{"compound": "AgZn₂Zr(110)", "space_group": "Fm-3m, no. 225", "system": "thickness t = 11.3 Å", "method": "r2SCAN", "surface energy [J/m²]": 1.44}
{"compound": "BiPSb₂Sn₂Zn₂", "space_group": "C2, no. 5", "method": "PET-OMAD-S (machine-learned potential)", "formation energy [eV per atom]": -0.01}
{"compound": "RhSr₂Zn(11-20)", "space_group": "R3m, no. 160", "system": "thickness t = 8.6 Å", "method": "HSE12s", "calculated band gap [eV]": 0.00}
{"compound": "V2Te3", "space_group": "C2/m", "method": "BEEF-vdW", "remark": "doubtful: it includes the strain energy of another functional's geometry", "formation energy [eV per atom]": -0.28}